DFT results

NiGe<sub>6</sub> (space group P2<sub>1</sub>, #4); r2SCAN meta-GGA; volume 20.1 Å³/atom
MgNiPd<sub>2</sub> (space group P4/mmm, #123), (100) surface plane; r2SCAN meta-GGA; surface energy 1.47 J/m2
NiAl<sub>3</sub>SiN<sub>5</sub> (space group R3m, #160); r2SCAN meta-GGA; largest atomic moment 0.50 μB; magnetisation 0.00 T; size of the spin polarisation at Fermi level 0.00 %; lead of parallel spins over the best other order -21 meV per magnetic atom
Li<sub>5</sub>MgSbTe<sub>2</sub> (space group P3m1, #156); r²SCAN+rVV10; bulk modulus 31 GPa
HfMn (space group Pm-3m, #221), (310) surface plane; r2SCAN meta-GGA; surface energy 1.76 J/m2
FeNi<sub>9</sub>Al<sub>2</sub> (space group P-3m1, #164); r2SCAN meta-GGA; largest atomic moment 3.22 μB; magnetisation 0.64 T; size of the spin polarisation at Fermi level 50 %; lead of parallel spins over the best other order 56 meV per magnetic atom
Li4FeNbSi2O9(O2) (space group Pm); r2SCAN meta-GGA; density 3.46 g/cm³; cohesive energy 5.46 eV/atom
KAsTeO6 (space group P312); r²SCAN+rVV10; bulk modulus 70 GPa
La5Fe2Nb2Si2N7 (space group I4/mmm); r2SCAN meta-GGA; shear modulus 61 GPa; Young's modulus 157 GPa
cadmium telluride (space group Pnma, #62), (021) surface plane; r²SCAN+rVV10; surface energy 0.32 J/m2
MnBe<sub>2</sub>Sb (space group P2<sub>1</sub>, #4); r²SCAN+rVV10; energy of formation -0.11 eV/atom
MoMnP (space group Pnma, #62); r2SCAN meta-GGA; shear modulus 107 GPa; Young's modulus 273 GPa
Co<sub>3</sub>Ir<sub>4</sub>Sb (space group P4/mmm, #123); r2SCAN meta-GGA; bulk modulus 244 GPa
LaYO3 (space group Cm); r2SCAN meta-GGA; energy of formation -3.74 eV/atom
Mn<sub>2</sub>Fe<sub>2</sub>AlB<sub>4</sub> (space group Immm, #71), (121) surface plane; GGA-PBEsol; work function 5.06 eV
La<sub>2</sub>NiSi (space group Amm2, #38); a learned potential; height above the crystal of the lowest other structure that a search finds, as a learned potential, and not DFT, relaxes both 3 meV per atom
Ca<sub>2</sub>MgO<sub>3</sub> (space group P2<sub>1</sub>/m, #11); r2SCAN meta-GGA; net moment 0.00 μB/atom
rutile germanium dioxide; AFQMC on cohesion (against r²SCAN); correction by AFQMC to the cohesive energy 0.07 eV per atom
silicon telluride (space group R-3, #148); rev-vdW-DF2; energy of formation -0.03 eV/atom; vs expt.: Si2Te3 (P-31c): formation enthalpy -18.6 kcal/mol (298 K)
NbGe<sub>6</sub> (space group I4/mmm, #139); r2SCAN meta-GGA; volume 19.1 Å³/atom
TiRu<sub>2</sub>O<sub>6</sub> (space group Pbcn, #60); r2SCAN meta-GGA; net moment 0.00 μB/atom
Mn<sub>13</sub>Pd<sub>7</sub>Zn (space group Imm2, #44); r2SCAN meta-GGA; theoretical band gap 0.00 eV
Ba<sub>2</sub>OsC<sub>2</sub> (space group I4/mmm, #139); r2SCAN meta-GGA (remark: the magnetic order is undecided); largest atomic moment 0.39 μB; magnetisation 0.18 T; size of the spin polarisation at Fermi level 100 %
alpha-dibismuth trimolybdenum dodecaoxide, (010) surface plane; r²SCAN+rVV10; surface energy 0.42 J/m2